Computed values

PBEsol+DMFT gives the point defect In_Sb (next to 3 Cr and 3 Fe) in CrFe₃Sb₄ (P-3m1) (1 out of 16) a largest lasting moment of a d shell in the paramagnet of 3.476 μB and a largest instantaneous moment of a d shell of 3.710 μB.
PBEsol+DMFT predicts that the point defect C_N in filled beta-Mn-type Mo₃Ni₂N (1 out of 4) has a largest lasting moment of a d shell in the paramagnet of 0.118 μB and a largest instantaneous moment of a d shell of 1.752 μB.